DFT results

r2SCAN gives K$_{2}$Cd$_{2}$SSe$_{2}$ (C2/m, monoclinic) a Voigt–Reuss–Hill shear modulus of 9.06 GPa, a Young's modulus (Voigt–Reuss–Hill average) of 23.90 GPa, a VRH Poisson's ratio of 0.319, a longitudinal wave velocity of the polycrystalline aggregate of 2.951 km/s, a polycrystalline shear wave velocity of 1.520 km/s and a Debye characteristic temperature from elastic data of 163.4 K.
HISS+SOC predicts that BaGaGeH(11-20) (P3m1, trigonal) (slab thickness = 4.3 Å) has an ionization energy of 3.84 eV.
MGGAC predicts that a Bi substitutional on Si (Bi$_{\mathrm{Si}}$) in β-cristobalite SiO$_{2}$ (I-42d, tetragonal) (12.5% Bi-doped) has a net spin magnetization integrated over the cell of 1.001 μ_B and a maximum local spin moment of 0.182 μ_B.
PBEsol predicts that a neutral vacancy on the Ba sublattice (V$_{\mathrm{Ba}}$) in Ba$_{2}$TlNbO$_{6}$ (R-3, rhombohedral) (40-atom supercell) has a net spin magnetization integrated over the cell of 2 μ_B and a maximum local spin moment of 0.119 μ_B.